Calculated properties

With r2SCAN-D4//ωB97X-D3(BJ), we obtain for gaseous MoHF4 (name: tetrafluorohydridomolybdenum) (remark: not checked against measurements) a vertical ionization energy of 9.87 eV, an electron affinity (vertical) of 1.84 eV, an adiabatic electron affinity (EA_a) of 2.88 eV and an anion VDE of 3.37 eV.
Calculations on gaseous SbMe3 (name: trimethylantimony) with PBE0-D3(BJ)//ωB97X-D3(BJ) (remark: not checked against measurements) yield a vertical ionization energy of 8.30 eV and an adiabatic ionisation energy of 7.78 eV.
Calculations on gaseous SiOBr (name: bromooxosilicon) with B2GP-PLYP-D3(BJ)//ωB97X-D3(BJ) (remark: not checked against measurements) yield a vertical ionization energy of 9.85 eV, an electron affinity (vertical) of 2.61 eV, an adiabatic electron affinity (EA_a) of 3.19 eV and an anion VDE of 3.70 eV.
Calculations on gaseous GeMeI3 (name: triiodo(methyl)germane) with CCSD(T)//ωB97X-D3(BJ) (remark: not checked against measurements) yield a vertical ionization energy of 9.29 eV, an ionization energy (adiabatic, cation rearranged) of 8.99 eV and an adiabatic electron affinity (EA_a) of 1.93 eV.
With r2SCAN-D4//ωB97X-D3(BJ), we obtain for gaseous GaBrI (name: bromoiodogallium) (remark: not checked against measurements) a vertical ionization energy of 8.59 eV, an adiabatic ionisation energy of 7.71 eV and an adiabatic electron affinity (EA_a) of 3.01 eV.
With r2SCAN-D4//ωB97X-D3(BJ), we obtain for gaseous Se(tBu)Cl (name: (tert-butyl)chloroselenium) (remark: not checked against measurements) a vertical ionization energy of 8.32 eV, an adiabatic ionisation energy of 8.21 eV, an adiabatic electron affinity (EA_a) of 1.57 eV and an anion VDE of 2.84 eV.
Calculations on gaseous GaH3(AsH3) (name: (arsine)trihydridogallium) with ωB97M-V//ωB97X-D3(BJ) (remark: not checked against measurements) yield a vertical ionization energy of 10.31 eV, an adiabatic ionisation energy of 9.21 eV, an adiabatic electron affinity (anion is a weakly bound complex of fragments) of 0.51 eV and a vertical detachment energy (VDE) of the anion as a loosely bound fragment complex of 2.56 eV.
With ωB97M-V//ωB97X-D3(BJ), we obtain for gaseous GeMe3(vinyl) (name: trimethyl(vinyl)germane) (remark: not checked against measurements) a vertical ionization energy of 9.58 eV and an adiabatic ionisation energy of 8.93 eV.
Calculations on gaseous AlH(NH2)2 (name: diamidohydridoaluminium) with B2GP-PLYP-D3(BJ)//ωB97X-D3(BJ) yield a vertical ionization energy of 9.38 eV.
With CCSD(T)//ωB97X-D3(BJ), we obtain for gaseous IrF2(NH2) (name: amidodifluoroiridium) (remark: not checked against measurements) a vertical ionization energy of 9.13 eV, an adiabatic ionisation energy of 9.03 eV, an electron affinity (vertical) of 0.90 eV, an adiabatic electron affinity (EA_a) of 2.03 eV and an anion VDE of 2.66 eV.
Calculations on gaseous CH3CF2 (name: 1,1-difluoroethyl radical) with B2GP-PLYP-D3(BJ)//ωB97X-D3(BJ) (remark: not checked against measurements) yield a vertical ionization energy of 9.23 eV and an anion VDE of 1.60 eV.
Calculations on gaseous MoCl5(NHMe) (name: pentachloro(methylamido)molybdenum) with ωB97M-V//ωB97X-D3(BJ) (remark: not checked against measurements) yield a vertical ionization energy of 10.07 eV.
Calculations on gaseous Ru(Me-amd)(CO) (name: carbonyl(N,N'-dimethylacetamidinato)ruthenium) with r2SCAN-D4//ωB97X-D3(BJ) (remark: not checked against measurements) yield a vertical ionization energy of 6.61 eV, an adiabatic ionisation energy of 6.41 eV, an electron affinity (vertical) of 0.84 eV, an adiabatic electron affinity (EA_a) of 1.12 eV and an anion VDE of 1.49 eV.
Calculations on gaseous AlCl2(OSiMe3) (name: dichloro(trimethylsiloxo)aluminium) with B2GP-PLYP-D3(BJ)//ωB97X-D3(BJ) (remark: not checked against measurements) yield a vertical ionization energy of 10.44 eV, an adiabatic ionisation energy of 9.32 eV, an adiabatic electron affinity (EA_a) of 1.00 eV and an anion VDE of 2.46 eV.
With B2GP-PLYP-D3(BJ)//ωB97X-D3(BJ), we obtain for gaseous Fe(iPr-amd) (name: (N,N'-diisopropylacetamidinato)iron) (remark: not checked against measurements; a ground state's spin is unsure) a vertical ionization energy of 6.00 eV, an adiabatic ionisation energy of 5.72 eV and an adiabatic electron affinity (EA_a) of 0.25 eV.
Calculations on gaseous IrO2Br (name: bromodioxoiridium) with CCSD(T)//ωB97X-D3(BJ) (remark: not checked against measurements) yield a vertical ionization energy of 10.20 eV, an adiabatic ionisation energy of 10.14 eV, an electron affinity (vertical) of 1.93 eV, an adiabatic electron affinity (EA_a) of 2.48 eV and an anion VDE of 2.93 eV.